Calculated properties

| crystal | space group | functional | remark | formation energy [eV atom⁻¹] |
|---|---|---|---|---|
| Ca2SnO4 | Pbam | r²SCAN | - | -2.73 |
| MnPt (platinum manganese) | Pmma, No. 51 | RPA@PBEsol | not the ground state; doubtful: it includes the strain energy of another functional's geometry | -0.52 |